Computed values

| Formula | Symmetry | System | Method | Remark | Result |
|---|---|---|---|---|---|
| Ti2CuPdAl2 | C2/m | keeping the Zr2CuPdAl2 lattice | HSE06 hybrid DFT | - | electronic density of states near the Fermi level (within about 0.2 eV) 0.439 states/eV per atom; spin polarization P close to the Fermi level 0.39 %; maximum site-projected spin moment 1.397 Bohr magnetons |
| VNb2C2 | Immm | - | HSE06 hybrid DFT | without LO-TO splitting | top zone-centre optical mode 710 1/cm |
| Pb3ZnS2Se2 | R3m | - | HSE06 hybrid DFT | without LO-TO splitting | top zone-centre optical mode 243 1/cm |
| Ba2N2I | C2/c | keeping the Ba2N2Br lattice | HSE06 hybrid DFT | - | calculated energy gap 0.00 eV |
| ordered W2Al0.5Ga0.5 | Cmmm | - | r2SCAN meta-GGA | - | ρ 14.87 g/cm3; average nearest-neighbor distance 2.696 angstrom; mean Al–neighbor distance (10 nearest neighbors) 2.774 angstrom; mean Ga–neighbor distance (10 nearest neighbors) 2.777 angstrom |
| HfCu4Al3 | P4/mmm | - | MS-B86bl | - | volume per atom 14.0 Å3/atom |
| RbCdAs | P4/nmm | keeping the KCdAs lattice | evGW0@r²SCAN | - | calculated energy gap 1.08 eV |
| Cs2KTl3I6 | Cm | - | DFT (PBEsol) | - | formation enthalpy -1.19 eV atom⁻¹ |
| TaMoGa | I4mm | - | HSE06 hybrid DFT | - | lowest zone-center optical phonon frequency (negative if imaginary) 186.2 1/cm |
| TiMoNi | I4mm | - | DFT-LDA | - | electronic density of states near the Fermi level (within about 0.2 eV) 0.973 states/eV per atom; average vF 2.690 10⁵ m/s |
| Pb4SSe2Te | P4/mmm | -1% biaxial strain in the (001) plane | HSE06 hybrid DFT | - | calculated energy gap 0.47 eV |
| FrInTe2 | P63/mmc | keeping the FrLuTe2 lattice | HSE06 hybrid DFT | - | calculated energy gap 1.04 eV |
| Rb2LiYF6 | Fm-3m | - | DD-RSH-CAM | - | calculated energy gap 13.21 eV |
| Cu3AsS4 | P-43m | (001) in-plane biaxial strain of +2.4% | r2SCAN meta-GGA | - | electronic density of states near the Fermi level (within about 0.2 eV) 0.304 states/eV per atom; E_strained − E_unstrained 5.663 meV per atom; avg. in-plane stress (+ = tension) 1.988 GPa |
| InGa3P2As2 | P3m1 | - | RS-DDH | - | calculated Eg (direct) 1.191 eV |
| Sn4GeSi3 | R3m | +4.5% shear strain between [1-100] and [0001] | DFT (PBEsol) | - | calculated energy gap 0.00 eV |